First-principles data

In<sub>2</sub>PSb (space group Ima2, orthorhombic), neutral antimony-site vacancy (site 2 of 2), cell size N<sub>atoms</sub> = 32 by MS-B86bl -> theoretical energy of the lowest unoccupied state relative to the highest occupied state 0.000 eV
Ga8P3As2Sb3 (space group P3m1), neutral Ga-on-Sb antisite (site 3 of 3), 48-atom cell by PBEsol -> theoretical energy of the lowest unoccupied state relative to the highest occupied state 0.000 eV
SnGeSi<sub>10</sub> (space group P3m1, trigonal), carbon on the silicon site (site 9 of 10), on 1 of 40 sublattice sites by rev-vdW-DF2 -> theoretical energy of the lowest unoccupied state relative to the highest occupied state 0.000 eV
tetragonal barium molybdate, ruthenium on the molybdenum site, on 1 of 8 sublattice sites by RS-DDH -> theoretical energy of the lowest unoccupied state relative to the highest occupied state 3.753 eV, M<sub>tot</sub> per cell 2 μB, maximum site-projected spin moment 0.973 μB
KInH (space group R-3m, rhombohedral), strontium on the potassium site, on 1 of 8 sublattice sites by PBEsol -> theoretical energy of the lowest unoccupied state relative to the highest occupied state 0.000 eV
Ag<sub>2</sub>HgGeSTe<sub>3</sub> (space group Cm, monoclinic), bromine on the sulfur site, on 1 of 4 sublattice sites by optPBE-vdW -> theoretical energy of the lowest unoccupied state relative to the highest occupied state 0.000 eV
GeSi<sub>13</sub> (space group R3m, rhombohedral), neutral silicon-site vacancy (site 9 of 13), cell size N<sub>atoms</sub> = 42 by B3LYP (remark: doubtful: the moment doesn't fit the electron count, so bands are partly filled on this k-mesh) -> theoretical energy of the lowest unoccupied state relative to the highest occupied state 0.000 eV, M<sub>tot</sub> per cell 1 μB, maximum site-projected spin moment 0.144 μB
CdZn7O8 (space group P3m1), La substituting for Cd, 1 in 4 by HSE06 -> theoretical energy of the lowest unoccupied state relative to the highest occupied state 0.000 eV
Cd<sub>2</sub>Hg<sub>2</sub>STe<sub>3</sub> (space group Pmm2, orthorhombic), phosphorus on the tellurium site (site 1 of 3), on 1 of 12 sublattice sites by LDA -> theoretical energy of the lowest unoccupied state relative to the highest occupied state 0.000 eV
24R-silicon carbide, beryllium on the silicon site (site 4 of 8), 12.5% Be doping by r²SCAN -> theoretical energy of the lowest unoccupied state relative to the highest occupied state 0.000 eV
Ga<sub>3</sub>Al<sub>5</sub>As<sub>8</sub> (space group Pm, monoclinic), neutral arsenic-site vacancy (site 3 of 8), cell size N<sub>atoms</sub> = 32 by CAM-B3LYP -> theoretical energy of the lowest unoccupied state relative to the highest occupied state 1.879 eV, M<sub>tot</sub> per cell 1 μB, maximum site-projected spin moment 0.127 μB
Si<sub>8</sub>CGe<sub>7</sub> (space group Cm, monoclinic), neutral germanium-on-silicon antisite (site 2 of 6), cell size N<sub>atoms</sub> = 32 by HSE06 -> theoretical energy of the lowest unoccupied state relative to the highest occupied state 0.190 eV, theoretical maximum bandgap in the neighbourhood of the Fermi energy 0.207 eV
Sn<sub>4</sub>Ge<sub>3</sub>Si<sub>5</sub> (space group Pm, monoclinic), magnesium on the tin site (next to 2 Si and 2 Sn), on 1 of 8 sublattice sites by HSE06 -> theoretical energy of the lowest unoccupied state relative to the highest occupied state 0.000 eV
Sb<sub>12</sub>Se<sub>2</sub>Te<sub>21</sub> (space group P1, triclinic), near pair by LDA -> theoretical energy of the lowest unoccupied state relative to the highest occupied state 0.000 eV
wurtzite-stannite Cu2HgGeS4 (space group Pmn21), Cl substituting for S (site 3 of 3), 1 in 16 by HSE06 -> theoretical energy of the lowest unoccupied state relative to the highest occupied state 0.000 eV
TiGaF5 (space group C2/c), Sc substituting for Ti, 1 in 4 by SCAN0 -> theoretical energy of the lowest unoccupied state relative to the highest occupied state 3.027 eV, M<sub>tot</sub> per cell 1 μB, maximum site-projected spin moment 0.488 μB
Ga<sub>4</sub>Al<sub>2</sub>AsSb<sub>5</sub> (space group P3m1, trigonal) by r²SCAN -> theoretical energy of the lowest unoccupied state relative to the highest occupied state 0.000 eV
iron indium sulfide (space group I-42m, tetragonal) by r2SCAN+rVV10 -> theoretical energy of the lowest unoccupied state relative to the highest occupied state 0.108 eV
zirconium diselenide (space group P4/nmm, tetragonal), antimony on the selenium site (8-fold site), on 1 of 16 sublattice sites by r2SCAN+D3(BJ)+SOC -> theoretical energy of the lowest unoccupied state relative to the highest occupied state 0.000 eV
Pd<sub>3</sub>AgS<sub>4</sub> (space group P4<sub>2</sub>/m, tetragonal), selenium on the sulfur site, on 1 of 16 sublattice sites by HSE06 -> theoretical energy of the lowest unoccupied state relative to the highest occupied state 0.000 eV
lead diselenide (space group I4/mcm, tetragonal), sodium on the lead site, on 1 of 8 sublattice sites by r2SCAN-L -> theoretical energy of the lowest unoccupied state relative to the highest occupied state 0.000 eV
BaCuAsS4 (space group I-4), neutral As vacancy, 28-atom cell by M11 -> theoretical energy of the lowest unoccupied state relative to the highest occupied state 5.291 eV, M<sub>tot</sub> per cell 1 μB, maximum site-projected spin moment 0.585 μB
Hg<sub>2</sub>Zn<sub>5</sub>S<sub>6</sub>Te (space group R3m, rhombohedral), bromine on the sulfur site (site 2 of 6), on 1 of 18 sublattice sites by PBEsol (remark: doubtful: the moment doesn't fit the electron count, so bands are partly filled on this k-mesh) -> theoretical energy of the lowest unoccupied state relative to the highest occupied state 0.000 eV
CaIn<sub>2</sub>Bi<sub>2</sub> (space group P6<sub>3</sub>/mmc, hexagonal), magnesium on the calcium site, on 1 of 6 sublattice sites by HSE06 -> theoretical energy of the lowest unoccupied state relative to the highest occupied state 0.000 eV
Ba2NiTe4O10Cl2 (space group P-1), N substituting for O (site 5 of 5), 1 in 20 by DD-RSH-CAM -> theoretical energy of the lowest unoccupied state relative to the highest occupied state 2.381 eV, M<sub>tot</sub> per cell 3 μB, maximum site-projected spin moment 1.840 μB
Ga3N2P (space group P31m) by PBEsol+D3 -> theoretical energy of the lowest unoccupied state relative to the highest occupied state 0.161 eV
Sn<sub>3</sub>S<sub>2</sub>Se<sub>4</sub> (space group P-3m1, trigonal), arsenic on the sulfur site, on 1 of 8 sublattice sites by HSE06 -> theoretical energy of the lowest unoccupied state relative to the highest occupied state 0.000 eV, M<sub>tot</sub> per cell 1 μB, maximum site-projected spin moment 0.273 μB
Pb<sub>2</sub>SeTe (space group Pmn2<sub>1</sub>, orthorhombic) by LDA -> theoretical energy of the lowest unoccupied state relative to the highest occupied state 0.193 eV
ScCr<sub>2</sub>AlO<sub>6</sub> (space group R3, rhombohedral), neutral scandium-site vacancy, cell size N<sub>atoms</sub> = 40 by PBE0 -> theoretical energy of the lowest unoccupied state relative to the highest occupied state 2.022 eV, M<sub>tot</sub> per cell 21 μB, maximum site-projected spin moment 2.639 μB
NaLuPd<sub>6</sub>O<sub>8</sub> (space group Pm-3, cubic) by mBEEF -> theoretical energy of the lowest unoccupied state relative to the highest occupied state 0.000 eV
Cd<sub>4</sub>Zn<sub>2</sub>S<sub>3</sub>Te<sub>3</sub> (space group P1, triclinic), neutral cadmium-site vacancy (site 2 of 4), cell size N<sub>atoms</sub> = 24 by LDA -> theoretical energy of the lowest unoccupied state relative to the highest occupied state 0.000 eV
GaBAs2 (space group P3m1), N substituting for As (site 3 of 6), 1 in 24 by PBEsol (remark: doubtful: the cell isn't fully relaxed) -> theoretical energy of the lowest unoccupied state relative to the highest occupied state 0.000 eV